DFT results

formula, system, theory, remark, result
amorphous SiO2 with 4.1 OH groups per square nanometer, "reaction O-SiH(NMe2)2* → O-SiH2(NMe2)* + MeN=CH2 (β-hydride elimination; following O-H* + SiH(NMe2)3 → O-SiH(NMe2)2* + HNMe2; the grafted Si is bonded to one O of the surface), 1.45 nm² cell", transition-state theory on rev-vdW-DF2//r2SCAN+rVV10, not checked against measurements; one patch of a glass that a learned potential made, log10(k/s⁻¹) at 100 °C -26.2; log10(k/s⁻¹) at 200 °C -18.2; log10(k/s⁻¹) at 300 °C -12.9; log10(k/s⁻¹) at 400 °C -9.2
β-Si3N4(0001) with 6.0 NH2 and 6.0 NH per nm², "reaction N-H* + AlMe2(OiPr) → N-AlMe(OiPr)* + CH4 (first ligand exchange), 1.50 nm² cell", transition-state theory on HSE06-D3(BJ)//r2SCAN+rVV10, r2SCAN+rVV10 missed its lab check on barriers, log10 k_ads→TS (k in s⁻¹) at 100 °C -5.0; log10 k_ads→TS (k in s⁻¹) at 200 °C -1.2; log10 k_ads→TS (k in s⁻¹) at 300 °C 1.3; log10 k_ads→TS (k in s⁻¹) at 400 °C 3.0
otherwise H-passivated Si(001)-2×1 surface, "reaction AsH2C(CH3)3(g) → AsHC(CH3)3* + H* (dissociative adsorption) at the two atoms of one dimer (bare Ge and bare Ge), 2.36 nm² cell", transition-state theory on r2SCAN+rVV10, this method missed its lab check on barriers, log10 k_ads→TS (k in s⁻¹) at 400 °C 8.6; log10 k_ads→TS (k in s⁻¹) at 600 °C 9.6; log10 k_ads→TS (k in s⁻¹) at 800 °C 10.2; log10 k_ads→TS (k in s⁻¹) at 1000 °C 10.6
Si(111) with one H bonded to every outermost Si atom, "etch step (*Si)Ge(OH)3 → *Si(OH) + Ge(OH)2(g) (Ge(OH)2 leaving), 1.15 nm² cell", transition-state theory on HSE06-D3(BJ)//r2SCAN+rVV10, r2SCAN+rVV10 missed its lab check on barriers, log10(k/s⁻¹) for barrier crossing at 25 °C -7.2; log10(k/s⁻¹) for barrier crossing at 250 °C 1.2; log10(k/s⁻¹) for barrier crossing at 600 °C 5.7